First-principles data

Q: What does DFT (LDA) give for ReSTe in #216 (remark: doubtful: the gap is so narrow that the bands may be crossed or inverted)?
A: The calculated electronic band gap is 0.02 eV.

Q: What does DFT-PBE give for the MnP-type platinum monogermanide (001) surface in #62 (12.2 Å thick film)?
A: The calculated electronic band gap is 0.00 eV.
In the lab, bulk PtGe (B31, Pnma) shows a band gap of 0 eV (a metal, no gap).

Q: What does DFT-HSE06 give for the (001) surface of alpha-cristobalite SiO2 in P43212 (8.8 Å film)?
A: The calculated electronic band gap is 5.31 eV.
Experimentally, bulk SiO2 (quartz, P3121) has a band gap of 9.0 eV (approximate).

Task: estimate the DFT-r2SCAN result for the NbSiC2 (11-20) surface in #186 (6.4 Å thick film).
Answer: calculated electronic band gap 0.67 eV